{"compound": "GaAl3P4", "space_group": "P-43m", "system": "interstitial Ni, an ordered alloy", "method": "r2SCAN", "remark": "a lower state may be missing", "number of unpaired electrons (q = +2)": 2, "number of unpaired electrons (q = +1)": 1, "number of unpaired electrons (q = 0)": 0.0, "local magnetic moment on the Ni atom in charge state +2, within its PAW sphere [μB]": 1.05, "local magnetic moment on the Ni atom in charge state +1, within its PAW sphere [μB]": 0.70}
{"compound": "cubic ordered ZnSe₀.₂₅S₀.₇₅", "space_group": "P4̄3m", "system": "Niᵢ center, ordered alloy", "method": "r2SCAN", "remark": "a lower state may be missing", "number of unpaired electrons (q = +2)": 2, "number of unpaired electrons (q = +1)": 1, "number of unpaired electrons (q = 0)": 0.0, "local magnetic moment on the Ni atom in charge state +2, within its PAW sphere [μB]": 1.38, "local magnetic moment on the Ni atom in charge state +1, within its PAW sphere [μB]": 0.80}
{"compound": "cubic ordered Mg₀.₁₂₅Zn₀.₈₇₅Se", "space_group": "F4̄3m", "system": "Wᵢ center, ordered alloy", "method": "r2SCAN", "remark": "the spin is unsure; a lower state may be missing", "number of unpaired electrons (q = +3)": 3, "number of unpaired electrons (q = +2)": 2, "number of unpaired electrons (q = +1)": 1, "number of unpaired electrons (q = 0)": 0.0, "local magnetic moment on the W atom in charge state +3, within its PAW sphere [μB]": 2.35, "local magnetic moment on the W atom in charge state +2, within its PAW sphere [μB]": 1.59}
{"compound": "monoclinic BiSbTe₃", "space_group": "P2/m", "system": "Mo_Bi center, ordered alloy", "method": "r²SCAN+rVV10", "remark": "the spin is unsure", "number of unpaired electrons (q = 0)": 3, "local magnetic moment on the Mo atom in charge state 0, within its PAW sphere [μB]": 2.44}